DFT results

Crystal, Symmetry, Method, Result
Al₅In₄Sb₉, I-4m2, r²SCAN+rVV10, bulk modulus 52 GPa
NbCaO₃, Pnma, GGA-PBEsol, ρ 4.98 g cm⁻³; energy relative to competing phases 54 meV/atom; electronic density of states at the Fermi level N(EF) 0.33 per eV per atom